DFT (r2SCAN) run on RuGdB4 (Cmmm, #65) finished: density = 8.11 g/cm³, energy above competing phases = -47 meV/atom, cohesive energy = 6.49 eV/atom, states at Fermi level = 0.16 per eV per atom
DFT (r2SCAN) run on PbRhSm (P-62m, #189) finished: formation energy = -0.76 eV/atom